| compound | system | functional | remark | net growth per cycle of molybdenum at a deposition temperature of 100 °C [atoms/nm²] | net growth per cycle of molybdenum at a deposition temperature of 200 °C [atoms/nm²] | net growth per cycle of molybdenum at a deposition temperature of 300 °C [atoms/nm²] |
|---|---|---|---|---|---|---|
| thermally driven ALD of molybdenum on Mo(321) with [MoCp(η3-C3H5)(CO)2] in the first half-cycle and HCOOH in the second | doses: 10 Pa for 2 s then 100 Pa for 10 s, with 5 s purges | a mean-field microkinetic model on rev-vdW-DF2 (worse than guessing on published processes) | this model missed its lab check; every site acts as a step edge in the model; the precursor already loosens a ligand as it lands; the model has no sink for the precursor's carbon, so any that stays limits growth; saturation is unsure, as dense layers rebuild the surface; no growth of Mo, with solid C favoured; that may be false, as this functional puts deposition too far uphill | 0.00 | 0.00 | 0.00 |